Calculated properties

Calculations on interstitial Cl in AuAl (space group P21/m) (having pushed one Au off its site, cell with β = 92°) with RPBE (remark: not checked against measurements; a lower pair with a displaced host atom isn't counted; may depend on the cell's size) yield a defect formation energy relative to the lowest-energy Cl site at the Au-rich limit where a native defect becomes spontaneous of 0.93 eV, a defect formation energy relative to the lowest-energy Cl site at the Al-rich limit where a native defect becomes spontaneous of 1.79 eV and a formation energy relative to the most stable Cl site, at the midpoint of the chemical potential range of 1.36 eV.